Calculated properties

HSE12s run on Au1 Ca4 Pd2 [R-3m, #166], neutral Pd vacancy defect (Vac_Pd), 28-atom simulation cell finished: density of states within about 0.4 eV of the Fermi energy = 0.438 states/eV per atom
r²SCAN+SOC run on Mo1 Sb4 V1 [Cm, #8] finished: density of states within about 0.4 eV of the Fermi energy = 0.481 states/eV per atom
r²SCAN+rVV10 run on niobium digermanide [P3_212, #153], Zn incorporated on the Ge sublattice (Zn_Ge), 1/18 substitution finished: density of states within about 0.4 eV of the Fermi energy = 0.316 states/eV per atom
DFT-r2SCAN run on Pt7Ni2 [P-31m], Fe substituting for Ni, 1 in 6 finished: density of states within about 0.4 eV of the Fermi energy = 0.865 states/eV per atom, spin polarization P close to the Fermi level = -28.40 %, net spin magnetic moment per cell = 15.76 μB, largest atomic spin magnetic moment = 3.575 μB
r²SCAN+SOC run on Cu3AsS4 [P-43m], W substituting for Cu, 1 in 12 finished: density of states within about 0.4 eV of the Fermi energy = 0.315 states/eV per atom
rSCAN run on TiCrP [P-62m] finished: density of states within about 0.4 eV of the Fermi energy = 0.591 states/eV per atom
LAK run on W5GeSi9 [I4mm], Ti substituting for W (site 3 of 5), 10% Ti finished: density of states within about 0.4 eV of the Fermi energy = 0.179 states/eV per atom
DFT (LDA) run on Co1 Ru1 Si2 Y2 [P-4m2, #115] finished: density of states within about 0.4 eV of the Fermi energy = 0.610 states/eV per atom
DFT-PBEsol run on CeCo2P2 [I4/mmm], neutral Co vacancy, 25-atom cell finished: density of states within about 0.4 eV of the Fermi energy = 1.331 states/eV per atom, spin polarization P close to the Fermi level = -4.95 %, net spin magnetic moment per cell = 4.593 μB, largest atomic spin magnetic moment = 0.713 μB
r²SCAN+SOC run on N5 Nb4 [I4/m, #87], P incorporated on the N sublattice (P_N) (4-fold site), dopant: P, 5% finished: density of states within about 0.4 eV of the Fermi energy = 0.264 states/eV per atom
r²SCAN+SOC run on ordered Sn0.0625Si0.9375 [P3m1, #156], neutral Si vacancy defect (Vac_Si) (site 5 of 15), 64-atom simulation cell finished: density of states within about 0.4 eV of the Fermi energy = 0.087 states/eV per atom
r²SCAN+D3(BJ)-ATM run on Ge3 La2 Rh4 Si1 [P-4m2, #115] finished: density of states within about 0.4 eV of the Fermi energy = 0.567 states/eV per atom
DFT-HSE06 run on Al4 Ir1 Pd3 [R3, #146], Ag incorporated on the Ir sublattice (Ag_Ir), 1/4 substitution finished: density of states within about 0.4 eV of the Fermi energy = 0.282 states/eV per atom
DFT-r2SCAN run on Mn4 Mo1 Ti1 [F-43m, #216] finished: density of states within about 0.4 eV of the Fermi energy = 1.345 states/eV per atom
MS-B86bl run on Hf1 Mo3 Si8 Ti4 [Pmm2, #25] finished: density of states within about 0.4 eV of the Fermi energy = 0.534 states/eV per atom
DFT-HSE06 run on C1 Ga6 Zr10 [P-31m, #162], Ti incorporated on the Zr sublattice (Ti_Zr) (site 3 of 3), dopant: Ti, 5% finished: density of states within about 0.4 eV of the Fermi energy = 0.565 states/eV per atom